Relaxed structures from a DFT study of interstitial O near the interface of amorphous SiO2 on amorphous InGaZnO4

They can include metastable forms and reference structures, such as a clean host or a free molecule. Learned potentials proposed many of the starting structures, and made any amorphous part.

A periodic cell (Ga20In20O151Si35Zn20), relaxed in r2SCAN:
246
Lattice="11 0 0 0 11 0 0 0 26.3236" pbc="T T T"
Si 9.326 10.142 0.142
O 4.735 10.296 0.095
O 7.636 9.943 0.173
O 6.72 1.877 0.399
O 1.585 7.452 0.524
Zn 8.81 2.186 0.638
O 4.629 3.709 0.631
Zn 0.474 5.78 0.608
Ga 6.285 0.135 0.727
O 9.691 0.559 0.729
O 2.119 2.496 0.744
O 2.067 10.405 0.817
In 5.406 5.75 0.935
O 9.566 5.957 1.059
O 6.737 7.359 1.114
O 10.047 8.983 1.054
In 8.713 7.561 1.922
Ga 0.954 8.744 1.87
Zn 2.984 3.876 1.999
In 1.866 1.004 2.207
O 9.022 3.28 2.213
O 1.075 4.74 2.22
O 6.062 10.78 2.493
O 4.309 5.411 2.689
Zn 4.607 9.396 2.7
O 2.711 8.467 2.835
Ga 10.678 3.638 2.879
O 10.95 7.503 3.069
O 0.723 10.254 3.139
O 6.007 2.848 3.173
O 0.441 2.041 3.345
O 3.499 10.942 3.316
O 3.14 2.54 3.451
Zn 7.864 2.497 3.508
Zn 3.672 7.001 3.744
O 8.182 8.568 3.657
Ga 5.562 4.516 3.796
O 7.02 5.638 3.918
Zn 0.801 5.935 3.907
Zn 7.406 10.3 3.872
In 5.031 1.211 4.004
O 5.146 8.228 4.24
Ga 2.239 9.855 4.157
O 8.554 0.834 4.26
O 10.365 4.559 4.514
In 10.641 0.625 4.666
In 9.969 8.201 4.797
O 2.424 6.152 4.934
Zn 6.84 7.419 4.859
Ga 2.563 2.222 5.179
O 6.151 10.889 5.277
O 1.759 0.568 5.393
In 8.401 4.961 5.391
O 4.774 4.595 5.455
O 7.299 3.165 5.581
O 2.669 9.018 5.703
O 10.598 9.853 5.775
O 4.268 1.901 5.918
O 8.596 6.985 5.85
Zn 5.03 9.316 5.963
O 0.202 7.014 6.101
O 10.121 1.883 6.313
O 1.876 3.573 6.279
Zn 10.88 3.677 6.33
Ga 3.165 4.995 6.284
In 7.936 1.254 6.372
Ga 1.906 7.538 6.512
Ga 5.642 3.516 6.739
O 6.216 7.944 6.929
O 9.458 4.789 7.29
In 2.011 10.498 7.252
O 3.03 6.402 7.442
Ga 10.02 6.635 7.512
O 8.181 10.503 7.46
O 6.15 1.837 7.615
O 4.254 10.149 7.572
Ga 4.524 0.969 7.657
O 6.608 4.921 7.651
Zn 10.052 9.837 7.651
O 4.018 3.919 7.9
Ga 7.524 8.829 7.867
O 2.764 1.275 8.203
O 1.578 8.626 8.172
Zn 10.381 1.675 8.338
O 9.224 8.13 8.287
Ga 2.41 3.047 8.445
Zn 5.668 6.611 8.354
O 0.336 0.011 8.456
O 8.506 2.226 8.454
Ga 7.974 4.035 8.595
O 0.573 3.262 8.746
O 0.372 6.161 8.781
Ga 6.841 1.467 9.416
In 2.295 6.971 9.398
O 4.363 7.63 9.482
O 6.851 9.086 9.581
O 5.056 0.711 9.684
Ga 10.783 4.678 9.664
In 4.772 9.61 9.736
Zn 4.855 4.119 9.838
O 6.639 3.304 9.917
O 8.948 4.91 9.922
Zn 0.948 9.653 9.975
O 3.148 3.048 10.238
O 6.278 6.095 10.417
O 3.481 5.569 10.573
O 2.855 10.122 10.725
O 10.322 10.331 10.816
O 7.7 0.699 10.861
In 3.168 1.13 10.945
In 8.383 9.604 10.871
O 1.399 8.01 11.087
Ga 7.928 5.857 11.205
O 0.537 4.977 11.327
Ga 4.78 6.736 11.313
O 9.785 2.544 11.399
Zn 2.369 4.275 11.515
O 8.973 7.307 11.639
Ga 10.578 0.908 11.772
In 7.752 2.69 11.794
O 1.282 1.597 11.92
O 4.765 8.506 12.031
O 5.727 2.518 12.333
In 0.154 6.907 12.344
Zn 10.577 3.845 12.625
O 7.623 4.666 12.582
In 2.703 8.943 12.723
O 7.577 9.471 12.788
O 3.623 1.117 13.026
O 4.582 5.722 13.061
O 9.93 0.072 13.353
O 2.455 4.176 13.439
O 2.201 6.873 13.39
Si 5.124 1.546 13.52
Zn 8.517 7.9 13.532
Ga 5.765 9.205 13.513
O 5.941 0.137 13.639
Zn 7.916 0.232 13.594
O 10.25 5.509 13.653
O 10.409 8.404 13.655
O 1.367 10.181 13.743
In 1.901 2.025 13.935
In 5.975 4.231 13.896
Si 3.129 5.623 13.882
O 8.219 2.112 13.979
O 10.859 2.675 14.145
Si 10.824 9.904 14.104
O 6.658 7.762 14.378
O 4.09 9.22 14.503
O 5.129 2.538 14.77
Si 9.457 2.542 14.965
Si 9.761 5.458 15.195
O 8.66 6.658 15.411
O 9.09 4.026 15.524
O 6.363 5.318 15.537
O 3.453 5.627 15.467
Si 7.006 6.751 15.616
O 10.317 10.028 15.653
O 2.246 2.089 15.885
Si 4.055 9.709 16.068
O 9.674 1.531 16.204
O 0.031 5.693 16.152
O 5.384 10.603 16.277
O 2.743 10.555 16.459
O 7.886 10.719 16.588
Si 9.487 10.986 16.653
Si 3.622 5.117 17
O 6.639 7.453 17.023
Si 2.51 1.06 17.064
O 4.438 3.748 17.088
O 4.19 8.485 17.108
Si 6.487 0.175 17.293
O 6.329 1.782 17.427
O 2.123 4.975 17.611
Si 0.593 5.479 17.64
O 4.473 6.122 17.948
Si 5.249 7.522 17.861
O 3.797 1.421 17.999
Si 4.979 2.526 17.963
O 1.242 1.076 18.056
O 10.008 10.708 18.149
O 10.681 4.409 18.449
O 0.499 6.933 18.361
O 6.333 10.551 18.784
Si 0.006 0.68 18.978
O 10.097 1.971 19.342
O 5.703 8.065 19.326
O 5.342 3.057 19.461
Si 10.423 3.486 19.748
O 2.53 7.967 19.741
Si 1.042 7.321 19.82
Si 5.769 9.577 19.936
O 0.575 10.96 20.293
O 3.129 4.149 20.355
O 4.237 9.871 20.403
O 9.206 4.108 20.638
O 0.075 8.384 20.571
O 0.726 3.409 20.701
Si 4.676 3.846 20.684
O 1.137 5.965 20.688
O 5.331 5.304 20.942
Si 3.277 8.707 20.983
Si 1.773 4.55 21.11
Si 0.596 9.734 21.326
O 6.643 9.723 21.285
O 4.096 7.58 21.832
O 2.106 9.419 21.859
O 4.765 2.959 22.047
Si 9.027 4.303 22.22
Si 5.107 6.347 22.154
O 6.58 6.902 22.47
O 7.356 2.463 22.581
O 10.665 10.157 22.56
O 2.019 4.654 22.695
O 9.012 5.839 22.723
O 7.509 3.916 22.756
Si 6.584 10.301 22.813
O 5.629 0.616 22.896
O 8.821 8.363 22.878
Si 5.781 2.205 23.041
O 10.194 3.531 23.016
Si 8.007 7.026 23.184
O 8.101 10.808 23.166
O 4.462 5.511 23.421
Si 9.346 9.804 23.392
Si 2.979 5.03 23.922
O 6.052 9.224 23.87
O 5.551 2.713 24.56
Si 10.58 3.454 24.594
O 2.399 6.334 24.71
O 0.73 2.338 24.811
O 2.959 3.689 24.847
O 7.765 6.902 24.8
O 9.764 9.811 24.944
O 2.848 9.062 25.093
O 2.965 0.902 25.152
O 10.916 4.927 25.216
O 9.154 3.147 25.343
Si 2.227 2.352 25.452
In 8.698 5.229 25.702
Si 2.784 7.548 25.713
In 6.26 8.364 25.663
Si 3.145 10.453 25.917
Si 5.88 3.152 26.081
O 6.804 4.511 26.18
O 4.335 7.255 26.212

A periodic cell (Ga20In20O151Si35Zn20), relaxed in r2SCAN:
246
Lattice="11 0 0 0 11 0 0 0 26.3236" pbc="T T T"
O 4.739 10.316 0.029
Si 9.281 10.056 0.099
O 7.586 9.949 0.164
O 9.721 0.534 0.413
O 6.705 1.897 0.471
O 1.493 7.502 0.526
Zn 0.391 5.803 0.606
Ga 6.267 0.149 0.742
Zn 8.822 2.131 0.669
O 4.583 3.724 0.69
O 2.107 2.52 0.754
O 2.101 10.451 0.83
In 5.336 5.79 0.916
O 9.475 6.029 1.01
O 6.571 7.462 1.177
O 9.95 9.031 1.194
In 8.565 7.576 1.921
Ga 0.889 8.72 1.926
Zn 2.951 3.897 2.018
In 1.89 1.014 2.217
O 9.017 3.249 2.22
O 1.031 4.754 2.208
O 6.045 10.763 2.5
O 4.291 5.429 2.704
Zn 4.612 9.368 2.731
O 2.701 8.46 2.843
Ga 10.67 3.624 2.884
O 10.944 7.475 3.098
O 0.723 10.248 3.147
O 5.993 2.852 3.185
O 0.422 2.018 3.323
O 3.507 10.935 3.337
O 3.12 2.543 3.461
Zn 7.849 2.503 3.527
O 8.142 8.55 3.701
Ga 5.556 4.53 3.787
Zn 3.658 7.004 3.765
O 7.025 5.641 3.926
Zn 0.791 5.918 3.932
Zn 7.398 10.296 3.885
In 5.031 1.209 4.016
O 8.554 0.826 4.249
Ga 2.24 9.848 4.16
O 5.132 8.22 4.283
O 10.362 4.536 4.524
In 10.64 0.615 4.668
In 9.953 8.187 4.798
O 2.417 6.135 4.947
Zn 6.827 7.405 4.905
Ga 2.565 2.216 5.195
O 6.157 10.895 5.292
O 1.753 0.567 5.4
In 8.402 4.951 5.402
O 4.781 4.593 5.456
O 7.308 3.152 5.577
O 2.659 9.016 5.712
O 10.584 9.843 5.771
O 4.27 1.898 5.924
O 8.603 6.967 5.878
Zn 5.034 9.316 5.982
O 0.202 7.011 6.102
O 10.122 1.869 6.316
O 1.881 3.569 6.292
Zn 10.883 3.662 6.343
Ga 3.174 4.99 6.293
In 7.941 1.243 6.373
Ga 1.904 7.533 6.519
Ga 5.651 3.513 6.735
O 6.233 7.946 6.947
O 9.469 4.778 7.299
In 2.018 10.493 7.257
O 3.044 6.405 7.442
Ga 10.022 6.631 7.511
O 8.192 10.504 7.474
O 6.156 1.837 7.615
O 6.626 4.916 7.641
Zn 10.063 9.829 7.649
O 4.262 10.147 7.583
Ga 4.532 0.967 7.666
O 4.027 3.915 7.898
Ga 7.539 8.832 7.889
O 2.77 1.268 8.204
O 1.588 8.624 8.179
Zn 10.382 1.664 8.348
O 9.237 8.127 8.298
Ga 2.418 3.04 8.444
Zn 5.7 6.607 8.364
O 0.342 0.004 8.461
O 8.512 2.226 8.453
Ga 7.989 4.036 8.598
O 0.581 3.25 8.742
O 0.39 6.16 8.769
Ga 6.85 1.475 9.412
In 2.318 6.963 9.395
O 4.383 7.634 9.483
O 6.869 9.098 9.601
O 5.065 0.718 9.688
Ga 10.807 4.677 9.65
In 4.792 9.614 9.748
Zn 4.866 4.109 9.832
O 6.651 3.311 9.917
O 8.975 4.903 9.927
Zn 0.964 9.65 9.975
O 3.162 3.041 10.234
O 6.325 6.12 10.393
O 3.52 5.562 10.563
O 2.877 10.125 10.736
O 7.713 0.708 10.849
O 10.353 10.333 10.841
In 8.402 9.636 10.885
In 3.184 1.132 10.962
O 1.434 8.01 11.077
Ga 7.963 5.866 11.201
O 0.586 4.978 11.303
Ga 4.822 6.742 11.292
O 9.812 2.529 11.389
Zn 2.408 4.271 11.52
O 9.002 7.323 11.628
Ga 10.618 0.908 11.795
In 7.783 2.684 11.794
O 1.314 1.611 11.947
O 4.811 8.516 12.021
O 5.759 2.517 12.336
In 0.185 6.914 12.317
Zn 10.624 3.835 12.585
O 7.646 4.665 12.567
In 2.743 8.942 12.716
O 7.625 9.5 12.814
O 3.65 1.12 13.044
O 4.64 5.725 13.024
O 9.966 0.081 13.381
O 2.517 4.176 13.449
O 2.252 6.871 13.371
Si 5.155 1.551 13.523
Zn 8.564 7.915 13.518
Ga 5.811 9.208 13.508
O 10.257 5.508 13.582
O 10.459 8.408 13.65
O 5.976 0.147 13.654
Zn 7.952 0.244 13.692
O 1.413 10.184 13.738
In 6.017 4.239 13.894
Si 3.195 5.632 13.854
In 1.946 2.027 13.975
O 8.267 2.144 13.998
O 10.912 2.7 14.123
Si 10.873 9.905 14.107
O 6.708 7.754 14.368
O 4.132 9.213 14.492
O 5.145 2.553 14.766
Si 9.523 2.574 14.963
Si 9.844 5.486 15.145
O 3.585 5.65 15.424
O 8.742 6.677 15.391
O 9.193 4.061 15.538
O 6.452 5.316 15.534
Si 7.09 6.754 15.605
O 10.38 10.029 15.662
O 2.105 1.983 15.961
O 0.182 5.762 16.002
Si 4.096 9.681 16.062
O 9.755 1.552 16.192
O 5.398 10.613 16.27
O 7.911 10.779 16.441
O 2.765 10.481 16.484
Si 9.518 0.007 16.612
O 4.479 3.716 17.045
Si 3.756 5.131 16.951
O 6.755 7.468 17.014
Si 2.483 0.964 17.121
O 4.286 8.445 17.075
Si 6.536 0.184 17.241
O 6.344 1.778 17.432
O 2.255 5.042 17.548
Si 0.729 5.531 17.494
Si 5.361 7.516 17.846
O 4.628 6.093 17.916
O 3.801 1.392 17.978
Si 4.977 2.5 17.952
O 9.934 10.724 18.137
O 1.295 0.87 18.219
O 10.838 4.396 18.212
O 0.58 6.95 18.262
O 6.489 10.514 18.717
Si 10.924 0.659 19.016
O 10.098 2.039 19.219
O 5.776 8.069 19.317
O 5.278 3.038 19.456
Si 10.377 3.584 19.512
O 2.601 8.131 19.56
Si 1.19 7.342 19.693
Si 5.873 9.595 19.889
O 9.048 4.461 19.985
O 4.343 9.963 20.303
O 0.215 10.973 20.439
O 1.491 5.995 20.52
O 0.173 8.316 20.492
O 3.001 3.759 20.555
O 0.455 3.611 20.706
Si 4.609 3.764 20.714
O 5.035 5.326 20.841
Si 3.312 8.842 20.838
O 8.316 3.642 20.945
Si 1.702 4.521 21.12
Si 0.566 9.669 21.311
O 6.714 9.746 21.251
O 4.021 7.686 21.741
O 2.146 9.587 21.68
O 4.994 2.995 22.084
Si 4.914 6.378 22.059
O 6.421 6.835 22.389
Si 8.614 3.836 22.547
O 1.806 4.7 22.72
O 10.754 9.743 22.686
Si 6.689 10.29 22.792
O 5.936 0.72 22.914
O 8.814 7.981 22.873
O 7.452 2.888 23.1
O 10.076 3.408 23.066
O 8.261 10.555 23.142
Si 5.95 2.303 23.171
O 8.447 5.354 23.158
O 4.27 5.563 23.334
Si 7.748 6.846 23.267
Si 9.374 9.42 23.419
O 6.036 9.237 23.805
Si 2.816 5.086 23.91
Si 10.546 3.455 24.631
O 5.437 2.658 24.67
O 2.272 6.403 24.696
O 0.708 2.357 24.834
O 2.89 3.76 24.853
O 7.469 6.92 24.872
O 9.676 9.38 25
O 2.951 0.948 25.141
O 2.792 9.11 25.084
O 10.881 4.955 25.189
O 9.143 3.187 25.434
Si 2.207 2.392 25.462
In 8.625 5.256 25.663
Si 2.685 7.598 25.708
In 6.104 8.452 25.665
Si 3.127 10.498 25.901
Si 5.833 3.153 26.157
O 6.744 4.523 26.199
O 4.233 7.271 26.191

A periodic cell (Ga20In20O151Si35Zn20), relaxed in r2SCAN:
246
Lattice="11 0 0 0 11 0 0 0 26.3236" pbc="T T T"
O 6.792 4.599 0.013
O 4.732 10.365 0.016
Si 9.278 10.115 0.144
O 7.583 10.012 0.169
O 6.679 1.948 0.444
O 9.719 0.584 0.5
O 1.465 7.535 0.51
O 4.568 3.784 0.589
Ga 6.263 0.209 0.749
Zn 8.806 2.183 0.669
O 2.102 2.536 0.739
Zn 0.371 5.834 0.661
O 2.094 10.483 0.812
In 5.316 5.862 0.921
O 9.45 6.112 1.029
O 9.918 9.064 1.23
O 6.441 7.611 1.266
In 8.468 7.645 1.895
Ga 0.886 8.722 1.938
Zn 2.965 3.901 1.993
In 1.901 1.025 2.215
O 9.022 3.286 2.227
O 1.036 4.76 2.22
O 6.065 10.789 2.5
O 4.291 5.421 2.698
Zn 4.665 9.345 2.718
O 2.73 8.458 2.82
Ga 10.68 3.624 2.897
O 10.992 7.479 3.113
O 0.747 10.252 3.143
O 5.997 2.854 3.173
O 0.434 2.021 3.329
O 3.535 10.925 3.316
O 3.129 2.542 3.444
Zn 7.857 2.512 3.526
O 8.141 8.556 3.723
Ga 5.562 4.529 3.783
Zn 3.664 7.005 3.767
O 7.027 5.643 3.933
Zn 7.417 10.309 3.887
In 5.043 1.206 4.012
Zn 0.805 5.912 3.95
Ga 2.273 9.839 4.141
O 8.569 0.838 4.245
O 5.14 8.216 4.295
O 10.372 4.533 4.537
In 10.655 0.608 4.666
In 9.964 8.172 4.791
Zn 6.835 7.4 4.922
O 2.436 6.132 4.953
Ga 2.575 2.213 5.184
O 6.172 10.896 5.293
O 1.77 0.561 5.389
In 8.409 4.945 5.405
O 4.79 4.583 5.455
O 7.316 3.144 5.574
O 2.658 9.009 5.703
O 10.576 9.837 5.765
O 4.28 1.893 5.919
O 8.618 6.958 5.885
Zn 5.052 9.313 5.981
O 0.214 7.002 6.105
O 10.136 1.857 6.318
O 1.89 3.561 6.283
Zn 10.893 3.651 6.35
Ga 3.184 4.978 6.295
In 7.953 1.234 6.372
Ga 1.917 7.523 6.519
Ga 5.657 3.497 6.732
O 6.244 7.931 6.949
In 2.024 10.482 7.247
O 9.476 4.766 7.305
O 3.051 6.39 7.445
Ga 10.031 6.621 7.512
O 8.191 10.495 7.485
O 6.164 1.825 7.613
O 6.633 4.897 7.646
Zn 10.065 9.823 7.645
O 4.272 10.132 7.576
Ga 4.542 0.952 7.665
O 4.035 3.9 7.903
Ga 7.55 8.816 7.891
O 2.78 1.253 8.197
O 1.608 8.612 8.181
Zn 10.394 1.649 8.348
O 9.25 8.119 8.303
Zn 5.707 6.584 8.362
O 8.523 2.206 8.451
Ga 2.432 3.022 8.453
O 0.352 10.988 8.457
Ga 7.997 4.015 8.601
O 0.595 3.236 8.742
O 0.396 6.148 8.776
Ga 6.863 1.446 9.409
In 2.329 6.942 9.397
O 4.396 7.605 9.479
O 6.879 9.065 9.604
O 5.076 0.692 9.685
Ga 10.816 4.661 9.652
In 4.802 9.587 9.741
Zn 4.88 4.085 9.837
O 6.663 3.281 9.922
O 8.984 4.872 9.934
Zn 0.977 9.624 9.968
O 3.176 3.014 10.244
O 6.328 6.077 10.404
O 3.524 5.536 10.574
O 2.892 10.099 10.737
O 7.721 0.675 10.848
O 10.368 10.305 10.839
In 8.42 9.601 10.879
In 3.196 1.106 10.975
O 1.443 7.982 11.078
Ga 7.969 5.829 11.211
O 0.595 4.948 11.308
Ga 4.828 6.708 11.297
O 9.819 2.494 11.392
Zn 2.418 4.242 11.535
O 9.012 7.283 11.635
Ga 10.634 0.877 11.8
In 7.789 2.648 11.797
O 1.328 1.586 11.958
O 4.828 8.48 12.007
O 5.76 2.492 12.346
In 0.194 6.879 12.321
Zn 10.627 3.804 12.585
O 7.652 4.628 12.576
In 2.759 8.906 12.708
O 7.644 9.455 12.809
O 3.655 1.088 13.061
O 4.636 5.7 13.054
O 9.982 0.042 13.38
O 2.25 6.842 13.373
Si 5.165 1.513 13.529
O 2.522 4.146 13.466
Zn 8.574 7.868 13.53
Ga 5.838 9.165 13.488
O 5.992 0.111 13.627
O 10.264 5.472 13.597
Zn 7.968 0.203 13.68
O 10.465 8.366 13.651
O 1.425 10.139 13.727
In 6.013 4.2 13.895
Si 3.187 5.608 13.878
In 1.955 2.002 13.998
O 8.277 2.099 13.997
O 10.92 2.668 14.12
Si 10.887 9.863 14.103
O 6.726 7.728 14.391
O 4.176 9.154 14.468
O 5.156 2.505 14.781
Si 9.534 2.527 14.961
Si 9.839 5.438 15.156
O 8.735 6.625 15.408
O 9.193 4.009 15.544
O 6.433 5.278 15.536
O 3.524 5.644 15.461
Si 7.084 6.709 15.62
O 10.399 9.981 15.659
O 2.061 1.942 15.997
O 0.161 5.717 16.032
Si 4.155 9.644 16.026
O 9.786 1.502 16.181
O 5.449 10.586 16.242
O 2.826 10.458 16.382
O 7.939 10.755 16.459
Si 9.548 10.962 16.614
O 4.449 3.712 17.044
Si 3.691 5.114 16.986
O 6.747 7.39 17.047
Si 2.535 0.894 17.098
O 4.316 8.433 17.07
Si 6.559 0.178 17.234
O 6.366 1.777 17.422
Si 0.682 5.551 17.54
O 2.187 4.974 17.59
O 3.849 1.355 17.941
Si 4.991 2.498 17.932
Si 5.35 7.486 17.87
O 4.556 6.09 17.953
O 9.979 10.662 18.134
O 1.431 0.618 18.243
O 0.642 7.025 18.215
O 10.678 4.572 18.351
O 6.496 10.516 18.712
Si 0.022 0.568 18.982
O 10.343 2.022 19.002
O 5.777 8.073 19.33
O 5.269 3.059 19.436
Si 10.369 3.519 19.522
O 2.635 8.165 19.566
Si 1.213 7.394 19.667
Si 5.897 9.605 19.896
O 8.828 3.649 20.136
O 4.375 9.983 20.333
O 0.205 -0.001 20.475
O 2.978 3.824 20.489
O 1.471 6.039 20.492
O 0.192 8.36 20.468
O 0.425 3.662 20.718
Si 4.581 3.795 20.682
O 5.055 5.343 20.858
Si 3.338 8.865 20.855
O 8.811 4.831 21.021
Si 1.686 4.571 21.093
O 6.757 9.793 21.246
Si 0.585 9.686 21.327
O 2.167 9.609 21.689
O 4.037 7.7 21.757
O 4.903 2.998 22.052
Si 4.925 6.39 22.08
Si 8.69 4.122 22.506
O 6.426 6.847 22.452
O 7.467 3.102 22.626
O 1.812 4.746 22.689
O 10.794 9.722 22.714
Si 6.75 10.378 22.777
O 6.068 0.844 22.889
Si 6.043 2.441 23.039
O 8.797 8.037 22.974
O 10.069 3.516 23.07
O 8.326 10.622 23.125
O 4.271 5.58 23.348
O 8.418 5.458 23.442
Si 7.693 6.958 23.409
Si 9.406 9.476 23.46
O 6.074 9.346 23.798
Si 2.808 5.104 23.898
O 5.683 2.882 24.561
Si 10.511 3.464 24.643
O 2.25 6.416 24.689
O 0.674 2.36 24.829
O 2.871 3.756 24.809
O 7.381 7.052 24.999
O 9.714 9.484 25.037
O 2.947 0.976 25.116
O 2.782 9.138 25.068
O 10.868 4.931 25.273
Si 2.182 2.408 25.445
O 9.077 3.182 25.387
In 8.636 5.291 25.693
Si 2.656 7.624 25.691
In 6.021 8.565 25.681
Si 3.111 10.53 25.884
Si 5.876 3.245 26.125
O 4.203 7.308 26.17

A periodic cell (Ga20In20O151Si35Zn20), relaxed in r2SCAN:
246
Lattice="11 0 0 0 11 0 0 0 26.3236" pbc="T T T"
O 4.792 10.332 0.034
Si 9.338 10.121 0.129
O 7.647 9.999 0.197
O 6.763 1.923 0.438
O 9.789 0.582 0.506
O 1.547 7.529 0.52
Zn 8.868 2.184 0.632
O 4.677 3.764 0.574
Zn 0.458 5.83 0.631
Ga 6.304 0.188 0.746
O 2.192 2.565 0.753
O 2.152 10.5 0.816
In 5.39 5.826 0.898
O 9.547 6.052 1.031
O 6.621 7.506 1.139
O 10.008 9.047 1.175
In 8.607 7.606 1.897
Ga 0.916 8.733 1.929
Zn 2.999 3.922 2.015
In 1.914 1.042 2.209
O 9.048 3.268 2.21
O 1.063 4.765 2.225
O 6.057 10.798 2.501
O 4.311 5.43 2.67
Zn 4.622 9.396 2.716
O 2.72 8.481 2.837
Ga 10.693 3.639 2.89
O 10.972 7.498 3.107
O 0.743 10.271 3.135
O 6.004 2.857 3.17
O 0.457 2.04 3.34
O 3.52 10.952 3.349
Zn 7.863 2.506 3.493
O 3.146 2.561 3.461
O 8.157 8.559 3.683
Ga 5.558 4.529 3.783
Zn 3.664 7.011 3.75
O 7.019 5.642 3.925
Zn 0.792 5.928 3.944
Zn 7.409 10.302 3.873
In 5.045 1.223 4.024
O 8.56 0.839 4.236
Ga 2.249 9.865 4.163
O 5.139 8.232 4.267
O 10.363 4.541 4.53
In 10.644 0.623 4.659
In 9.954 8.189 4.801
O 2.431 6.142 4.938
Zn 6.832 7.411 4.889
Ga 2.559 2.217 5.185
O 6.172 10.898 5.291
O 1.75 0.567 5.406
O 4.772 4.585 5.45
In 8.395 4.944 5.399
O 7.293 3.149 5.58
O 2.638 9.014 5.711
O 10.56 9.855 5.773
O 4.259 1.895 5.931
O 8.595 6.965 5.865
Zn 5.04 9.319 5.976
O 0.196 7 6.1
O 10.113 1.863 6.318
O 1.871 3.566 6.289
Ga 3.165 4.986 6.286
In 7.929 1.235 6.366
Zn 10.87 3.658 6.352
Ga 1.896 7.529 6.519
Ga 5.635 3.5 6.736
O 6.218 7.936 6.944
O 9.449 4.774 7.301
In 1.994 10.485 7.264
O 3.018 6.389 7.445
Ga 10.006 6.624 7.508
O 8.155 10.503 7.499
O 6.139 1.824 7.613
O 4.241 10.137 7.569
Ga 4.512 0.956 7.674
O 6.599 4.902 7.658
Zn 10.03 9.835 7.652
O 4.012 3.908 7.905
Ga 7.52 8.817 7.899
O 2.747 1.262 8.217
O 1.566 8.612 8.182
O 9.223 8.121 8.289
Zn 10.366 1.659 8.352
Ga 2.398 3.041 8.444
Zn 5.659 6.586 8.354
O 8.495 2.214 8.455
O 0.318 10.993 8.476
Ga 7.957 4.016 8.613
O 0.559 3.252 8.745
O 0.361 6.152 8.779
Ga 6.833 1.441 9.4
In 2.284 6.951 9.4
O 4.356 7.598 9.477
O 6.84 9.043 9.613
O 5.038 0.687 9.677
Ga 10.767 4.672 9.658
In 4.763 9.581 9.737
Zn 4.844 4.093 9.847
O 6.624 3.27 9.931
O 8.935 4.895 9.933
Zn 0.912 9.622 9.983
O 3.131 3.03 10.244
O 6.259 6.045 10.431
O 3.454 5.549 10.586
O 2.835 10.082 10.704
O 7.663 0.661 10.846
In 3.116 1.096 10.914
In 8.345 9.595 10.926
O 10.296 10.289 10.855
O 1.378 7.973 11.1
Ga 7.908 5.815 11.231
O 0.511 4.956 11.33
Ga 4.766 6.7 11.316
O 9.744 2.494 11.406
Zn 2.342 4.251 11.525
O 8.94 7.276 11.675
Ga 10.541 0.868 11.809
In 7.719 2.618 11.817
O 1.244 1.569 11.906
O 4.766 8.476 12.006
O 5.701 2.478 12.368
In 0.133 6.884 12.368
Zn 10.521 3.829 12.601
O 7.606 4.607 12.594
In 2.689 8.891 12.694
O 7.561 9.462 12.858
O 3.577 1.057 12.997
O 4.557 5.678 13.075
O 9.896 0.036 13.408
O 2.18 6.819 13.421
Si 5.059 1.499 13.526
O 2.433 4.125 13.453
Ga 5.748 9.152 13.513
Zn 8.495 7.865 13.563
O 5.889 0.104 13.69
O 10.23 5.486 13.664
O 10.389 8.373 13.704
O 1.353 10.146 13.682
Zn 7.876 0.18 13.799
In 1.869 1.989 13.919
In 5.937 4.176 13.894
Si 3.111 5.568 13.907
O 8.177 2.096 14.016
O 10.823 2.661 14.11
Si 10.833 9.874 14.12
O 6.62 7.684 14.376
O 4.056 9.084 14.455
O 4.974 2.513 14.762
Si 9.443 2.541 14.962
Si 9.759 5.45 15.212
O 8.635 6.628 15.427
O 6.358 5.235 15.547
O 3.46 5.522 15.494
O 9.108 4.015 15.557
Si 6.978 6.681 15.619
O 10.435 10.033 15.704
O 1.974 1.853 15.899
Si 3.999 9.52 16.029
O 9.674 1.528 16.195
O 0.032 5.728 16.155
O 5.367 10.357 16.246
O 7.899 10.662 16.303
O 2.652 10.326 16.37
Si 9.487 10.979 16.6
Si 2.362 0.797 17.015
Si 3.61 5.028 17.04
O 6.609 7.377 17.029
Si 6.518 0.035 17.123
O 4.119 8.299 17.066
O 6.27 1.635 17.165
O 4.37 3.626 17.177
O 2.095 4.905 17.619
Si 0.614 5.552 17.641
O 3.741 1.155 17.794
Si 4.897 2.26 17.785
Si 5.225 7.438 17.879
O 4.482 6.014 17.994
O 1.218 0.73 18.154
O 9.792 10.781 18.164
O 0.694 7.045 18.279
O 10.616 4.631 18.526
O 6.549 10.474 18.643
Si 10.857 0.686 19
O 10.15 2.123 19.214
O 5.697 8.084 19.302
O 5.215 2.351 19.43
O 5.917 3.667 19.573
Si 1.262 7.404 19.737
O 2.703 8.14 19.671
Si 10.42 3.608 19.761
Si 5.905 9.615 19.851
O 3.249 4 20.334
O 4.399 10.059 20.279
O 0.149 0.037 20.439
O 1.453 6.028 20.547
O 0.257 8.399 20.526
O 0.76 3.524 20.658
Si 4.812 4.059 20.729
O 9.203 4.124 20.721
Si 3.379 8.972 20.895
Si 1.912 4.568 21.035
O 5.109 5.63 20.961
O 6.758 9.779 21.212
Si 0.617 9.778 21.316
O 2.203 9.783 21.645
O 4.083 7.911 21.92
O 5.041 3.203 22.082
Si 5.007 6.616 22.215
Si 8.891 4.008 22.301
O 6.521 7.066 22.493
O 7.621 3.063 22.577
O 2.11 4.721 22.629
O 10.878 9.85 22.73
Si 6.785 10.419 22.727
O 6.103 0.894 22.758
O 8.958 8.087 22.872
Si 6.164 2.484 22.99
O 10.232 3.489 23.038
O 8.573 5.458 23.023
O 8.37 10.658 23.041
Si 7.91 6.936 23.259
Si 9.47 9.54 23.411
O 4.43 5.739 23.48
O 6.132 9.465 23.84
Si 2.966 5.139 23.919
O 5.821 2.856 24.535
Si 10.612 3.474 24.616
O 2.31 6.418 24.695
O 0.788 2.395 24.849
O 2.994 3.787 24.83
O 7.641 6.979 24.869
O 9.72 9.524 24.997
O 3.048 0.995 25.141
O 2.837 9.145 25.077
O 10.93 4.966 25.217
O 9.174 3.187 25.351
Si 2.297 2.436 25.459
In 6.192 8.506 25.626
In 8.732 5.29 25.658
Si 2.736 7.628 25.697
Si 3.187 10.533 25.895
Si 5.982 3.228 26.1
O 4.291 7.313 26.168
O 6.894 4.584 26.299
